Task: estimate the r2SCAN result for CuMnS$_{2}$ (P$\bar{4}$m2, No. 115).
Answer: interband part of Im ε(ω) at a photon energy of 0.5 eV 17, interband part of Im ε(ω) at a photon energy of 0.75 eV 4.5, interband part of Im ε(ω) at a photon energy of 1 eV 1.8, interband part of Im ε(ω) at a photon energy of 1.25 eV 0.90, interband part of Im ε(ω) at a photon energy of 1.5 eV 0.46 and interband part of Im ε(ω) at a photon energy of 2 eV 0.35

Q: What does r2SCAN give for La$_{2}$RuRhB$_{2}$N$_{2}$ (P$\bar{4}$m2, No. 115)?
A: The interband part of Im ε(ω) at a photon energy of 0.5 eV is 29, the interband part of Im ε(ω) at a photon energy of 0.75 eV is 16, the interband part of Im ε(ω) at a photon energy of 1 eV is 15, the interband part of Im ε(ω) at a photon energy of 1.25 eV is 14, the interband part of Im ε(ω) at a photon energy of 1.5 eV is 12 and the interband part of Im ε(ω) at a photon energy of 2 eV is 13.

Q: What does r2SCAN give for Tb$_{4}$RhCd (F$\bar{4}$3m, No. 216)?
A: The interband part of Im ε(ω) at a photon energy of 3 eV is 13 and the interband part of Im ε(ω) at a photon energy of 5 eV is 5.5.

Q: What does r2SCAN give for ZrTiCu (I4mm)?
A: The interband part of Im ε(ω) at a photon energy of 0.5 eV is 66, the interband part of Im ε(ω) at a photon energy of 0.75 eV is 48, the interband part of Im ε(ω) at a photon energy of 1 eV is 42, the interband part of Im ε(ω) at a photon energy of 1.25 eV is 36, the interband part of Im ε(ω) at a photon energy of 1.5 eV is 27 and the interband part of Im ε(ω) at a photon energy of 2 eV is 29.

Task: estimate the r2SCAN result for FeCo5 (P4/mmm).
Answer: interband part of Im ε(ω) at a photon energy of 3 eV 15 and interband part of Im ε(ω) at a photon energy of 5 eV 4.4

Task: estimate the r2SCAN result for Ag4As (I4/m).
Answer: interband part of Im ε(ω) at a photon energy of 3 eV 9.5 and interband part of Im ε(ω) at a photon energy of 5 eV 5.9

Task: estimate the r²SCAN+rVV10 result for Ba$_{3}$Sc$_{2}$Bi$_{4}$ (C2/m, No. 12).
Answer: interband part of Im ε(ω) at a photon energy of 3 eV 9.7 and interband part of Im ε(ω) at a photon energy of 5 eV 8.1

Q: What does r2SCAN give for NiRuIn$_{2}$ (P4/mmm, No. 123)?
A: The interband part of Im ε(ω) at a photon energy of 0.5 eV is 23, the interband part of Im ε(ω) at a photon energy of 0.75 eV is 27, the interband part of Im ε(ω) at a photon energy of 1 eV is 28, the interband part of Im ε(ω) at a photon energy of 1.25 eV is 26, the interband part of Im ε(ω) at a photon energy of 1.5 eV is 22 and the interband part of Im ε(ω) at a photon energy of 2 eV is 13.

Task: estimate the r2SCAN result for La2Ir4PdGe3 (P-4m2).
Answer: interband part of Im ε(ω) at a photon energy of 3 eV 13 and interband part of Im ε(ω) at a photon energy of 5 eV 8.0

Task: estimate the r2SCAN result for La2Pd2Pt6P (Amm2).
Answer: interband part of Im ε(ω) at a photon energy of 3 eV 13 and interband part of Im ε(ω) at a photon energy of 5 eV 7.2

Q: What does r2SCAN give for V$_{6}$Mo$_{5}$As (Immm, No. 71)?
A: The interband part of Im ε(ω) at a photon energy of 0.5 eV is 95, the interband part of Im ε(ω) at a photon energy of 0.75 eV is 81, the interband part of Im ε(ω) at a photon energy of 1 eV is 62, the interband part of Im ε(ω) at a photon energy of 1.25 eV is 50, the interband part of Im ε(ω) at a photon energy of 1.5 eV is 42 and the interband part of Im ε(ω) at a photon energy of 2 eV is 33.

Task: estimate the r²SCAN+rVV10 result for La$_{4}$SnTe$_{2}$S (Imma, No. 74).
Answer: interband part of Im ε(ω) at a photon energy of 0.5 eV 21, interband part of Im ε(ω) at a photon energy of 0.75 eV 8.9, interband part of Im ε(ω) at a photon energy of 1 eV 6.1, interband part of Im ε(ω) at a photon energy of 1.25 eV 5.7, interband part of Im ε(ω) at a photon energy of 1.5 eV 6.9 and interband part of Im ε(ω) at a photon energy of 2 eV 7.5

Task: estimate the r2SCAN result for V3MnAl2 (P4mm).
Answer: interband part of Im ε(ω) at a photon energy of 0.5 eV 13, interband part of Im ε(ω) at a photon energy of 0.75 eV 16, interband part of Im ε(ω) at a photon energy of 1 eV 19, interband part of Im ε(ω) at a photon energy of 1.25 eV 20, interband part of Im ε(ω) at a photon energy of 1.5 eV 30 and interband part of Im ε(ω) at a photon energy of 2 eV 25

Task: estimate the r²SCAN+rVV10 result for P$_{2}$Te (C2/m, No. 12).
Answer: interband part of Im ε(ω) at a photon energy of 3 eV 11 and interband part of Im ε(ω) at a photon energy of 5 eV 14

Task: estimate the r2SCAN result for LaInGa$_{2}$ (P4/mmm, No. 123).
Answer: interband part of Im ε(ω) at a photon energy of 0.5 eV 61, interband part of Im ε(ω) at a photon energy of 0.75 eV 31, interband part of Im ε(ω) at a photon energy of 1 eV 49, interband part of Im ε(ω) at a photon energy of 1.25 eV 40, interband part of Im ε(ω) at a photon energy of 1.5 eV 38 and interband part of Im ε(ω) at a photon energy of 2 eV 23

Task: estimate the r2SCAN result for Rh3Zn2Si (Cmmm).
Answer: interband part of Im ε(ω) at a photon energy of 3 eV 13 and interband part of Im ε(ω) at a photon energy of 5 eV 5.1